{"compound": "underdense amorphous InGaZnO4 of density 4.75 g/cm³", "system": "O atom (neighbours Ga at 1.87 Å (which has 4 O), In at 2.11 Å (4 O), In at 2.12 Å (5 O); 3.29 Å from the defect) at an O vacancy (charge 0; the missing O was bonded to 3 In and 1 Ga; nearest metals In at 1.6 Å, In at 2.2 Å, In at 2.5 Å, Ga at 2.6 Å and Zn at 3.4 Å)", "method": "DFT-r2SCAN", "remark": "such values missed their lab check; a learned potential made the glass", "¹⁷O quadrupole coupling C_Q (eQV_zz/h) [MHz]": 5.24, "EFG asymmetry parameter η": 0.69}